Relaxed structures from a DFT study of the (30-31)[1-210] symmetric tilt grain boundary in hcp Hf

They can include metastable forms and reference structures, such as a clean host or a free molecule. Learned potentials proposed many of the starting structures, and made any amorphous part.

One form of the boundary (Hf60), relaxed in r2SCAN:
60
Lattice="3.1985 0 0 -1.5992 15.3908 0 0 0 27.6093" pbc="T T T"
Hf 0.8 7.798 0.486
Hf 2.399 0.158 0.774
Hf 0.8 2.793 1.316
Hf 0.8 10.552 1.837
Hf -0.8 13.24 2.052
Hf 0.8 5.499 2.488
Hf -0.8 8.212 3.287
Hf 0.8 0.724 3.521
Hf 2.399 3.448 4.452
Hf -0.8 11.078 4.551
Hf 0.8 13.783 4.608
Hf 0.8 5.985 5.226
Hf 0.8 8.913 6.047
Hf 2.399 1.092 6.285
Hf -0.8 14.049 7.126
Hf 0.8 3.633 7.459
Hf 2.399 6.438 7.649
Hf -0.8 11.109 7.831
Hf 0.8 8.646 8.974
Hf 0.8 0.831 9.114
Hf 0.8 13.513 9.656
Hf 0.8 5.8 10.227
Hf 2.399 3.169 10.389
Hf 0.8 10.803 10.953
Hf -0.8 8.118 11.601
Hf 2.399 0.376 11.822
Hf -0.8 13.091 12.38
Hf 2.399 5.297 12.893
Hf 0.8 2.658 13.167
Hf -0.8 10.307 13.679
Hf 0.8 7.593 14.291
Hf -0.8 15.233 14.578
Hf 0.8 12.598 15.12
Hf 0.8 4.839 15.642
Hf 2.399 2.151 15.857
Hf 0.8 9.892 16.293
Hf 2.399 7.179 17.091
Hf 0.8 14.667 17.325
Hf -0.8 11.943 18.257
Hf 0.8 1.607 18.413
Hf 2.399 4.313 18.356
Hf 0.8 9.406 19.031
Hf 0.8 6.478 19.852
Hf -0.8 14.299 20.089
Hf 2.399 1.342 20.931
Hf 0.8 11.758 21.263
Hf -0.8 8.953 21.454
Hf 2.399 4.282 21.636
Hf 0.8 6.745 22.779
Hf 0.8 14.559 22.918
Hf 0.8 1.878 23.46
Hf 0.8 9.591 24.031
Hf -0.8 12.221 24.193
Hf 0.8 4.588 24.758
Hf 2.399 7.273 25.406
Hf -0.8 15.015 25.627
Hf 2.399 2.3 26.184
Hf -0.8 10.094 26.698
Hf 0.8 12.733 26.972
Hf 2.399 5.084 27.484

One form of the boundary (Hf58), relaxed in r2SCAN:
{"group": "C222_1", "cell": {"a": 3.198, "b": 30.782, "c": 26.655}, "sites": [["Hf", "4b", 0, 0.0043, 0.75], ["Hf", "4b", 0, 0.2579, 0.75], ["Hf", "4b", 0, 0.4167, 0.75], ["Hf", "8c", 0.0031, 0.1581, 0.1987], ["Hf", "8c", 0.0061, 0.3569, 0.8966], ["Hf", "8c", 0.0062, 0.0666, 0.1536], ["Hf", "8c", 0.0077, 0.4819, 0.1453], ["Hf", "8c", 0.0077, 0.2298, 0.1306], ["Hf", "8c", 0.0081, 0.4493, 0.9452], ["Hf", "8c", 0.0086, 0.1271, 0.003], ["Hf", "8c", 0.0087, 0.3173, 0.1904], ["Hf", "8c", 0.0087, 0.0356, 0.9548], ["Hf", "8c", 0.0087, 0.2866, 0.9754], ["Hf", "8c", 0.0091, 0.1969, 0.9185], ["Hf", "8c", 0.0109, 0.3887, 0.0988], ["Hf", "8c", 0.0162, 0.0934, 0.806]]}

One form of the boundary (Hf64), relaxed in r2SCAN:
64
Lattice="3.1985 0 0 -1.5992 15.3908 0 0 0 29.501" pbc="T T T"
Hf 0 4.971 0.941
Hf 0 12.723 1.148
Hf 0 0.012 1.513
Hf 0 7.78 2.17
Hf 1.599 10.406 2.562
Hf 0 2.765 2.923
Hf 1.599 5.484 3.557
Hf 1.599 13.234 3.797
Hf 1.599 0.501 4.318
Hf 1.599 8.286 4.924
Hf 0 10.914 5.268
Hf 1.599 3.218 5.674
Hf 0 5.965 6.235
Hf 0 13.792 6.43
Hf 0 0.907 7.376
Hf 0 8.833 7.733
Hf 1.599 11.587 7.888
Hf 0 3.844 8.243
Hf 1.599 6.361 9.02
Hf 0 14.22 9.35
Hf 1.599 8.878 10.54
Hf 0 11.477 10.53
Hf 0 1.141 10.746
Hf 1.599 3.871 10.784
Hf 0 6.207 11.854
Hf 1.599 13.757 12.077
Hf 1.599 10.742 12.927
Hf 0 3.27 13.27
Hf 1.599 0.56 13.533
Hf 0 8.212 14.159
Hf 1.599 5.564 14.589
Hf 0 13.052 14.744
Hf 1.599 10.42 15.692
Hf 1.599 2.668 15.899
Hf 1.599 15.379 16.263
Hf 1.599 7.611 16.92
Hf 0 4.985 17.313
Hf 1.599 12.626 17.674
Hf 0 9.907 18.307
Hf 0 2.157 18.547
Hf 0 14.89 19.069
Hf 0 7.105 19.674
Hf 1.599 4.477 20.018
Hf 0 12.173 20.424
Hf 1.599 9.425 20.986
Hf 1.599 1.599 21.18
Hf 1.599 14.483 22.126
Hf 1.599 6.557 22.484
Hf 0 3.804 22.639
Hf 1.599 11.547 22.994
Hf 0 9.03 23.77
Hf 1.599 1.171 24.101
Hf 1.599 3.914 25.281
Hf 0 6.513 25.291
Hf 0 11.519 25.535
Hf 1.599 14.25 25.497
Hf 1.599 9.183 26.605
Hf 0 1.634 26.828
Hf 0 4.649 27.678
Hf 1.599 12.121 28.02
Hf 0 14.831 28.283
Hf 1.599 7.179 28.91
Hf 0 9.827 29.34
Hf 1.599 2.339 29.495

One form of the boundary (Hf60), relaxed in r2SCAN:
60
Lattice="3.1985 0 0 -1.5992 15.3908 0 0 0 26.7345" pbc="T T T"
Hf -0.586 14.092 0.645
Hf 2.612 1.299 0.788
Hf 2.582 4.166 1.868
Hf 0.947 6.763 2.023
Hf -0.654 9.359 2.1
Hf 0.967 11.958 2.221
Hf 1.009 14.831 3.284
Hf 1.038 2.045 3.432
Hf 0.993 4.924 4.538
Hf -0.678 7.486 4.725
Hf 0.901 10.076 4.772
Hf -0.674 12.687 4.819
Hf 1.093 0.206 5.917
Hf 2.794 2.809 5.991
Hf 2.399 5.485 7.4
Hf 0.8 8.12 7.4
Hf -0.8 10.793 7.4
Hf 0.8 13.398 7.4
Hf 2.004 2.809 8.81
Hf 0.506 0.206 8.883
Hf 0.698 10.076 10.028
Hf -0.925 12.687 9.981
Hf 2.278 7.486 10.075
Hf 0.606 4.924 10.262
Hf 0.562 2.045 11.368
Hf 0.59 14.831 11.516
Hf 0.633 11.958 12.579
Hf -0.945 9.359 12.7
Hf 0.652 6.763 12.777
Hf 2.215 4.166 12.932
Hf 2.185 1.299 14.012
Hf -1.013 14.092 14.155
Hf -0.983 11.225 15.235
Hf 0.652 8.628 15.39
Hf 2.254 6.032 15.467
Hf 0.633 3.433 15.588
Hf 0.59 0.56 16.651
Hf 0.562 13.346 16.799
Hf 0.606 10.467 17.905
Hf 0.698 5.315 18.139
Hf 2.278 7.905 18.092
Hf 2.274 2.704 18.187
Hf 0.506 15.185 19.284
Hf -1.195 12.582 19.358
Hf 0.8 1.993 20.767
Hf 2.399 4.598 20.767
Hf 0.8 7.271 20.767
Hf -0.8 9.906 20.767
Hf -0.404 12.582 22.177
Hf 1.093 15.185 22.251
Hf 2.524 2.704 23.348
Hf 0.901 5.315 23.396
Hf -0.678 7.905 23.443
Hf 0.993 10.467 23.629
Hf 1.038 13.346 24.735
Hf 1.009 0.56 24.883
Hf 0.967 3.433 25.946
Hf 2.544 6.032 26.067
Hf 0.947 8.628 26.145
Hf -0.616 11.225 26.299

The cleaved cell (Hf60, net moment 2.6 μB), relaxed in r2SCAN:
60
Lattice="3.1985 0 0 -1.5992 15.3908 0 0 0 40.6093" pbc="T T F"
Hf 2.401 1.295 6.857
Hf -0.797 14.161 7.218
Hf 2.401 6.289 7.724
Hf 0.802 3.682 8.146
Hf -0.797 11.288 8.506
Hf 0.802 8.577 9.053
Hf 0.802 0.883 9.44
Hf 0.802 13.629 9.805
Hf 0.802 5.818 10.375
Hf 2.401 3.186 10.827
Hf 0.802 10.8 11.111
Hf -0.797 8.117 11.738
Hf 2.401 0.341 12.138
Hf -0.797 13.076 12.569
Hf 2.401 5.317 13.111
Hf 0.802 2.658 13.507
Hf -0.797 10.304 13.879
Hf 0.802 7.615 14.471
Hf -0.797 15.21 14.858
Hf 0.802 12.588 15.32
Hf 0.802 4.848 15.868
Hf 2.401 2.139 16.165
Hf 0.802 9.89 16.509
Hf 2.401 7.184 17.303
Hf 0.802 14.625 17.587
Hf -0.797 11.913 18.525
Hf 2.401 4.303 18.578
Hf 0.802 1.576 18.696
Hf 0.802 9.379 19.243
Hf 0.802 6.452 20.069
Hf -0.797 14.263 20.347
Hf 2.401 1.302 21.208
Hf 0.802 11.725 21.523
Hf -0.797 8.915 21.666
Hf 2.401 4.249 21.834
Hf 0.802 6.703 23.001
Hf 0.802 14.53 23.187
Hf 0.802 1.845 23.728
Hf 0.802 9.574 24.226
Hf -0.797 12.201 24.461
Hf 0.802 4.567 24.995
Hf 2.401 7.244 25.619
Hf -0.797 14.997 25.907
Hf 2.401 2.272 26.453
Hf -0.797 10.081 26.885
Hf 0.802 12.716 27.271
Hf 2.401 5.059 27.706
Hf 0.802 7.765 28.298
Hf 2.401 0.113 28.659
Hf 0.802 2.762 29.213
Hf 0.802 10.519 29.628
Hf -0.797 13.206 29.991
Hf 0.802 5.528 30.34
Hf -0.797 8.204 31.311
Hf 0.802 0.644 31.351
Hf 2.401 3.494 31.894
Hf -0.797 11.16 32.236
Hf 0.802 13.806 32.642
Hf 0.802 6.222 33.111
Hf 0.802 9.124 33.753

The cleaved cell (Hf60, net moment 1.8 μB), relaxed in r2SCAN:
60
Lattice="3.1985 0 0 -1.5992 15.3908 0 0 0 40.6093" pbc="T T F"
Hf 0.802 4.44 6.764
Hf 0.802 9.086 7.547
Hf 2.401 1.783 7.974
Hf -0.797 14.361 8.39
Hf 2.401 6.529 8.553
Hf 0.802 3.908 9.513
Hf -0.797 11.219 9.509
Hf 0.802 8.674 10.337
Hf 0.802 0.98 10.59
Hf 0.802 13.705 10.929
Hf 0.802 5.946 11.651
Hf 2.401 3.295 12.14
Hf 0.802 10.952 12.327
Hf -0.797 8.245 13.04
Hf 2.401 0.48 13.324
Hf -0.797 13.226 13.744
Hf 2.401 5.455 14.379
Hf 0.802 2.793 14.782
Hf -0.797 10.437 15.091
Hf 0.802 7.739 15.769
Hf -0.797 15.353 16.043
Hf 0.802 12.723 16.496
Hf 0.802 4.983 17.131
Hf 2.401 2.265 17.421
Hf 0.802 9.965 17.759
Hf 2.401 7.331 18.645
Hf 0.802 14.795 18.791
Hf -0.797 12.137 19.298
Hf 2.401 4.407 19.802
Hf 0.802 1.697 20.004
Hf 0.802 9.599 20.553
Hf 0.802 6.512 21.345
Hf -0.797 14.246 21.506
Hf 2.401 1.224 22.469
Hf 2.401 4.189 22.993
Hf -0.797 8.867 22.963
Hf 0.802 11.586 23.001
Hf 0.802 6.596 24.276
Hf 0.802 14.444 24.412
Hf 0.802 1.794 24.968
Hf 0.802 9.485 25.552
Hf -0.797 12.114 25.75
Hf 0.802 4.509 26.313
Hf 2.401 7.158 26.918
Hf -0.797 14.912 27.135
Hf 2.401 2.199 27.694
Hf -0.797 9.964 28.196
Hf 0.802 12.613 28.517
Hf 2.401 4.994 29.053
Hf 0.802 7.674 29.659
Hf 2.401 0.048 29.87
Hf 0.802 2.696 30.428
Hf 0.802 10.515 30.935
Hf -0.797 13.146 31.24
Hf 0.802 5.458 31.725
Hf -0.797 8.177 32.257
Hf 0.802 0.537 32.572
Hf 2.401 3.149 33.054
Hf -0.797 11.052 33.508
Hf 0.802 13.565 33.845
